Simulation summary

crystal  symmetry  method  modulus of elasticity in shear [GPa]  modulus of elasticity in tension [GPa]
W$_3$B$_2$  P4/mbm  PBE  175  447
LaTiNbO$_6$  Cm  r2SCAN  56  148
WCo$_2$ZnAl$_4$  I4/mmm  r2SCAN  118.9  291
WPt2  Immm  r2SCAN  148  384
Au2GaAl  P21/m  r2SCAN  31  85
Be$_2$AlB$_2$  R-3m  r2SCAN  59  156
Li2AlB  F-43m  r2SCAN  74  169
Y$_3$Mn$_2$N$_5$  Immm  r2SCAN  115  283